Cs₂YScSe₄ (cesium yttrium scandium selenide) [P-3m1, #164] by DD-r2SCANH → calculated minimum direct energy gap 3.581 eV
CuAg₂PCl₆ [R3, #146] by SevenNet-0+D3(BJ) (machine-learned potential) → formation enthalpy -0.58 eV/atom